Simulation summary

| Formula | Symmetry | System | Theory | Remark | Result | measured |
|---|---|---|---|---|---|---|
| Hg8Zn4Se6Te3S3 | Cm | - | LDA | doubtful: it includes the strain energy of another functional's geometry | energy of mixing from Hg4Zn2Se3Te3 and Hg4Zn2Se3S3 in the P3m1 structure 3.838 meV/atom | - |
| NbFr₂SeBr₅ | I4mm | (100) facet, 15.1 Å film | HSE06 | - | electron affinity 4.3 eV | - |
| Al₄CoRhRu₂ | R3m | - | HSE06 | doubtful: it includes the strain energy of another functional's geometry | formation energy -0.9 eV per atom | - |
| ordered Si₀.₅Ge₀.₅ | P2₁/m | (010) facet, 7.8 Å film, hydrogen-capped | LAK | - | calculated band gap 1.8 eV | Si0.5Ge0.5 (alloy, amorphous): optical gap 1.43 eV (film, hydrogenated a-Si,Ge:H, about 50 at.% Ge, magnetron sputtered, Tauc plot) |
| Sn₅In₄ | C2/m | (010) facet, 7.2 Å film | HSEsol | doubtful | density of states within about 0.2 eV of the Fermi level 0.259 states/eV per atom | - |
| Pt₃CoLa₂Ge₄ | C222 | point defect Pd_Pt (4-fold site), 1 in 9 | HSE06 | doubtful: it includes the strain energy of another functional's geometry | substitution energy 0.3 eV | - |
| ordered InP₀.₂₅As₀.₇₅ | Pmn2₁ | (110) facet, 8.3 Å film | HSE06 | - | mean distance to the nearest neighbour 2.596 Å; distance between the film's outermost nuclei 7.006 Å; shortest distance between two atoms 2.496 Å | - |
| Sn₅Ge₈C | Cm | point defect In_Sn (site 5 of 5), 1 in 15 | HSE06 | - | calculated gap between filled and empty levels 0.000 eV | - |
| Zn₆HfSc₅ | - | (010) film, about 14 Å thick ({110} on the underlying cubic axes), with Lu for the outermost Sc | r2SCAN | - | work function 3.6 eV | - |
| Sn₂V | P6₂22 | (0001) facet, 12.1 Å film | LDA | doubtful: it includes the strain energy of another functional's geometry | surface energy 1.2 J/m² | - |
| BeK₄As₂ | R3̄m | neutral point defect Vac_K (4-fold site), 49-atom cell | r2SCAN | - | net spin moment of the cell 1 μB; largest spin moment on one atom 0.034 μB | - |
| ZnHg₃CdTe₅ | R3m | point defect Bi_Te (site 4 of 5), 1 in 20 | HSE06 | - | substitution energy 2.1 eV | - |
| BiLi₃O₄ | I4̄3m | - | PBEsol | - | electron effective mass 0.42 electron masses | - |
| Ga₂In₃Al₃P₂As₆ | Cm | - | PET-MAD-S 1.6+D3(BJ) (machine-learned potential) | - | formation energy -0.5 eV per atom | - |
| cubic BAs | - | point defect Bi_As, 1 in 27 | SCAN+rVV10 | - | substitution energy 2.8 eV | - |
| MgZn3SeTe3 | Pmm2 | neutral Zn-on-Mg antisite, 32-atom cell, from the pure elements | PBEsol | - | formation energy 1.0 eV | - |